Computed values

| Crystal | Functional | E_S − E_T [eV] |
|---|---|---|
| NV⁻ in 3C-SiC with side Ge+Ge+Ge at (−2, −2, +2)% strain | r2SCAN with broken-symmetry determinants | 0.23 |